Computed values

Task: estimate the rVV10 result for C14H8Hg2I4S6 (P-1) (+2.25% biaxial strain in the (001) plane, other dimensions held).
Answer: CBM effective mass 2.18 m_0

Task: estimate the DFT-PBEsol result for Pb3Hg2Sn3S8 (Cm) (remark: doubtful: the gap is so narrow that the bands may be inverted).
Answer: CBM effective mass 0.18 m_0